{"formula": "Ca2AuO2Br", "sg": "R-3m", "xc": "LDA", "remark": "doubtful", "reciprocal of the direction-averaged inverse hole effective mass [m_0]": 7.097}
{"formula": "CoSb2O3Br2", "sg": "P-1", "xc": "r²SCAN", "remark": "not the ground state; doubtful", "reciprocal of the direction-averaged inverse hole effective mass [m_0]": 2.022}